With HSE06 on r²SCAN+rVV10 geometries, we obtain for antipolar Pbca-Hf$_{0.5}$Zr$_{0.5}$O$_{2}$ with 18.8% of the host cations replaced by germanium (relaxed lattice parameters and positions (zero stress), one Hf$_{13}$Zr$_{13}$Ge$_{6}$O$_{64}$ SQS, no configurational averaging) (remark: not checked against measurements; the polar phase is strongly distorted) a HOMO offset relative to the polar orthorhombic Pca2_1 phase, with levels aligned at the anions of 0.26 eV and an E$_{CBM}$ − E$_{CBM}$(polar Pca21 phase), aligned at the anions of -0.14 eV.
Calculations on dysprosium-doped HfO$_{2}$, monoclinic P21/c polymorph, 6.25% cation-site substitution, 1.56% of O sites vacant as compensation (relaxed lattice parameters and positions (zero stress), one Hf$_{30}$Dy$_{2}$O$_{63}$ SQS, no configurational averaging) with HSE06 on r²SCAN+rVV10 geometries (remark: not checked against measurements; 4f levels left out) yield a HOMO offset relative to the polar orthorhombic Pca2_1 phase, with levels aligned at the anions of 0.05 eV and an E$_{CBM}$ − E$_{CBM}$(polar Pca21 phase), aligned at the anions of 0.52 eV.
Calculations on In-Nb co-doped Pbcn HfO$_{2}$ (12.5 cat.% In, 12.5 cat.% Nb) (relaxed lattice parameters and positions (zero stress), one Hf$_{24}$In$_{4}$Nb$_{4}$O$_{64}$ SQS, no configurational averaging) with HSE06 on r²SCAN+rVV10 geometries (remark: not checked against measurements) yield a HOMO offset relative to the polar orthorhombic Pca2_1 phase, with levels aligned at the anions of -0.31 eV and an E$_{CBM}$ − E$_{CBM}$(polar Pca21 phase), aligned at the anions of 0.13 eV.
Calculations on tetragonal (P42/nmc) ZrO2 with Y on 12.5% of the cation sites and compensating vacancies on 3.12% of the O sites, with the dopants filling adjacent cation planes in turn, normal to the polar phase's b axis (stress-free, Zr28Y4O62 cell) with HSE06 on r²SCAN+rVV10 geometries (remark: not checked against measurements; the polar phase is strongly distorted) yield a HOMO offset relative to the polar orthorhombic Pca2_1 phase, with levels aligned at the anions of -0.08 eV and an E$_{CBM}$ − E$_{CBM}$(polar Pca21 phase), aligned at the anions of 0.10 eV.
Calculations on antimony-doped Hf$_{0.5}$Zr$_{0.5}$O$_{2}$, monoclinic P21/c polymorph, 6.25% cation-site substitution, 1.56% of O sites vacant as compensation (relaxed lattice parameters and positions (zero stress), one Hf$_{15}$Zr$_{15}$Sb$_{2}$O$_{63}$ SQS, no configurational averaging) with HSE06 on r²SCAN+rVV10 geometries (remark: not checked against measurements) yield a HOMO offset relative to the polar orthorhombic Pca2_1 phase, with levels aligned at the anions of 0.05 eV and an E$_{CBM}$ − E$_{CBM}$(polar Pca21 phase), aligned at the anions of -0.19 eV.
Calculations on Ti-doped orthorhombic Pbcn Hf$_{0.5}$Zr$_{0.5}$O$_{2}$ with 3.12% of cation sites doped (relaxed lattice parameters and positions (zero stress), one Zr$_{16}$Hf$_{15}$TiO$_{64}$ SQS, no configurational averaging) with HSE06 on r²SCAN+rVV10 geometries (remark: not checked against measurements) yield a HOMO offset relative to the polar orthorhombic Pca2_1 phase, with levels aligned at the anions of -0.42 eV and an E$_{CBM}$ − E$_{CBM}$(polar Pca21 phase), aligned at the anions of 0.20 eV.
Calculations on Hf$_{0.5}$Zr$_{0.5}$O$_{2}$:Ge (3.12 cat%) in the monoclinic P21/c phase (relaxed lattice parameters and positions (zero stress), one Zr$_{16}$Hf$_{15}$GeO$_{64}$ SQS, no configurational averaging) with HSE06 on r²SCAN+rVV10 geometries (remark: not checked against measurements) yield a HOMO offset relative to the polar orthorhombic Pca2_1 phase, with levels aligned at the anions of 0.07 eV and an E$_{CBM}$ − E$_{CBM}$(polar Pca21 phase), aligned at the anions of -0.27 eV.
With HSE06 on r²SCAN+rVV10 geometries, we obtain for antipolar orthorhombic Hf$_{0.5}$Zr$_{0.5}$O$_{2}$ (space group Pbca) with substitutional scandium at 6.25% of cation sites, charge-compensating vacancies at 1.56% of O sites and uncompensated vacancies at another 3.12% of O sites (relaxed lattice parameters and positions (zero stress), one Hf$_{15}$Zr$_{15}$Sc$_{2}$O$_{61}$ SQS, no configurational averaging) (remark: not checked against measurements) a HOMO offset relative to the polar orthorhombic Pca2_1 phase, with levels aligned at the anions of 0.26 eV and an E$_{CBM}$ − E$_{CBM}$(polar Pca21 phase), aligned at the anions of -0.38 eV.
With HSE06 on r²SCAN+rVV10 geometries, we obtain for tetragonal (P42/nmc) Hf0.5Zr0.5O2 with La on 3.12% of the cation sites, Sc on 3.12% of the cation sites and compensating vacancies on 1.56% of the O sites (stress-free, one quasi-random Hf15Zr15LaScO63 cell) (remark: not checked against measurements; the tetragonal cell is distorted, and is tetragonal only on average) a HOMO offset relative to the polar orthorhombic Pca2_1 phase, with levels aligned at the anions of -0.08 eV and an E$_{CBM}$ − E$_{CBM}$(polar Pca21 phase), aligned at the anions of 0.73 eV.
With HSE06 on r²SCAN+rVV10 geometries, we obtain for antipolar orthorhombic (Pbca) Hf0.5Zr0.5O2 with Sn on 6.25% of the cation sites and uncompensated vacancies on 1.56% of the O sites (stress-free, one quasi-random Hf15Zr15Sn2O63 cell) (remark: not checked against measurements) a HOMO offset relative to the polar orthorhombic Pca2_1 phase, with levels aligned at the anions of 0.04 eV and an E$_{CBM}$ − E$_{CBM}$(polar Pca21 phase), aligned at the anions of -0.08 eV.
Calculations on Nd:HfO$_{2}$ in the antipolar Pbca phase, 12.5 cation% Nd, with compensating V_O on 3.12% of O sites (relaxed lattice parameters and positions (zero stress), one Hf$_{28}$Nd$_{4}$O$_{62}$ SQS, no configurational averaging) with HSE06 on r²SCAN+rVV10 geometries (remark: not checked against measurements; the polar phase is strongly distorted; 4f levels left out) yield a HOMO offset relative to the polar orthorhombic Pca2_1 phase, with levels aligned at the anions of -0.09 eV and an E$_{CBM}$ − E$_{CBM}$(polar Pca21 phase), aligned at the anions of -0.05 eV.
Calculations on P42/nmc Zr:HfO$_{2}$ (50% Zr on the cation sublattice, dopants filling adjacent (100) cation planes in sequence, indexed in the polar-phase cell) (supercell of Hf$_{16}$Zr$_{16}$O$_{64}$, σ$_{ij}$ = 0 for all components) with HSE06 on r²SCAN+rVV10 geometries (remark: not checked against measurements) yield a HOMO offset relative to the polar orthorhombic Pca2_1 phase, with levels aligned at the anions of -0.19 eV and an E$_{CBM}$ − E$_{CBM}$(polar Pca21 phase), aligned at the anions of 0.00 eV.
With HSE06 on r²SCAN+rVV10 geometries, we obtain for P21/c ZrO$_{2}$ with 12.5% of the cations replaced by Y and 12.5% by Ta (relaxed lattice parameters and positions (zero stress), one Zr$_{24}$Y$_{4}$Ta$_{4}$O$_{64}$ SQS, no configurational averaging) (remark: not checked against measurements) a HOMO offset relative to the polar orthorhombic Pca2_1 phase, with levels aligned at the anions of -0.03 eV and an E$_{CBM}$ − E$_{CBM}$(polar Pca21 phase), aligned at the anions of -0.24 eV.
With HSE06 on r²SCAN+rVV10 geometries, we obtain for Sn-doped orthorhombic Pbcn Hf$_{0.5}$Zr$_{0.5}$O$_{2}$ with 12.5% of cation sites doped (relaxed lattice parameters and positions (zero stress), one Hf$_{14}$Zr$_{14}$Sn$_{4}$O$_{64}$ SQS, no configurational averaging) (remark: not checked against measurements) a HOMO offset relative to the polar orthorhombic Pca2_1 phase, with levels aligned at the anions of -0.37 eV and an E$_{CBM}$ − E$_{CBM}$(polar Pca21 phase), aligned at the anions of 0.02 eV.
With HSE06 on r²SCAN+rVV10 geometries, we obtain for tetragonal (P42/nmc) HfO2 with Lu on 6.25% of the cation sites and Nb on 6.25% of the cation sites (stress-free, one quasi-random Hf28Lu2Nb2O64 cell) (remark: not checked against measurements) a HOMO offset relative to the polar orthorhombic Pca2_1 phase, with levels aligned at the anions of -0.10 eV and an E$_{CBM}$ − E$_{CBM}$(polar Pca21 phase), aligned at the anions of 0.10 eV.
With HSE06 on r²SCAN+rVV10 geometries, we obtain for P21/c ZrO$_{2}$ with 3.12% of the cations replaced by Gd and 3.12% by Ta (relaxed lattice parameters and positions (zero stress), one Zr$_{30}$GdTaO$_{64}$ SQS, no configurational averaging) (remark: not checked against measurements; 4f levels left out) a HOMO offset relative to the polar orthorhombic Pca2_1 phase, with levels aligned at the anions of -0.02 eV and an E$_{CBM}$ − E$_{CBM}$(polar Pca21 phase), aligned at the anions of -0.13 eV.